Calculated properties

According to r2SCAN+rVV10, the (010) facet of Zn5(NO3)2(OH)8·2H2O (space group C2/m, #12) has an E_surf of 0.5 J/m2.
At the r2SCAN meta-GGA level, the (231) surface of Sc2WB6 (space group Pbam) shows an E_surf of 2.5 J/m2.
At the r2SCAN+rVV10 level, the (10-10) surface of Sn3GeO4 (space group R3) shows an E_surf of 0.6 J/m2.
According to r2SCAN+rVV10, the (0001) facet of TiMo2 (space group P-3m1, #164) has an E_surf of 3.0 J/m2.
At the r2SCAN meta-GGA level, the (010) facet of V2Cr2SiB6 (space group Cmmm, #65) (NSP calculation) shows an E_surf of 1.9 J/m2.
According to r2SCAN meta-GGA, the (101) facet of rutile-type ruthenium dioxide has an E_surf of 1.6 J/m2.
At the r2SCAN meta-GGA level, the (10-10) facet of CuAu2TaTe4 (space group P31, #144) (remark: may be polar) shows an E_surf of 0.5 J/m2.
According to r2SCAN+rVV10, the (041) facet of BiSn2Te3 (space group Cmcm, #63) has an E_surf of 0.3 J/m2.
At the r2SCAN+rVV10 level, the (0001) surface of Ba2PdCu (space group P63/mmc) shows an E_surf of 0.3 J/m2.
According to r2SCAN meta-GGA, the (112) facet of Y4Pt4O13 (space group Imm2, #44) (remark: may be polar) has an E_surf of 1.7 J/m2.
According to r2SCAN+rVV10, the (110) facet of ZnIn2SnN4 (space group Pmn21, #31) has an E_surf of 1.6 J/m2.
At the r2SCAN meta-GGA level, the (40-1) facet of Li2ScZr4Se8 (space group C2/m, #12) shows an E_surf of 0.5 J/m2.
At the GGA-PBEsol level, the (011) surface of Sc5MoTcC7 (space group Amm2) shows an E_surf of 1.9 J/m2.
At the r2SCAN meta-GGA level, the (001) facet of GeAsTe (space group Pnna, #52) shows an E_surf of 0.0 J/m2.
According to r2SCAN meta-GGA, the (100) surface of RhSnSbO6 (space group Cmmm) has an E_surf of 1.1 J/m2.
At the r2SCAN+rVV10 level, the (112) facet of NaGaGeSe4 (space group I-4, #82) shows an E_surf of 0.5 J/m2.
At the r2SCAN+rVV10 level, the (001) surface of Ta2WSi6 (space group I4/mmm) shows an E_surf of 2.5 J/m2.
At the r2SCAN+rVV10 level, the (103) facet of chalcopyrite MgSnP2 shows an E_surf of 1.0 J/m2.
At the r2SCAN+rVV10 level, the (11-20) facet of GaAlAs2 (space group P3m1, #156) shows an E_surf of 0.8 J/m2.
According to GGA-PBEsol, the (113) facet of HfPd2Ag3 (space group P4/mmm, #123) has an E_surf of 1.4 J/m2.
At the r2SCAN meta-GGA level, the (110) surface of Ba3Ca2Ge2N6 (space group C2/m) shows an E_surf of 0.7 J/m2.
According to r2SCAN meta-GGA, the (121) surface of BaNi2P4 (space group Immm) (no spin) has an E_surf of 0.7 J/m2.
At the r2SCAN meta-GGA level, the (11-20) facet of Li2Ga3N3H2 (space group R3m, #160) shows an E_surf of 1.4 J/m2.
At the r2SCAN+U level, the (001) facet of Cu2MgO4 (space group I41/amd, #141) (remark: may be polar) shows an E_surf of 1.0 J/m2.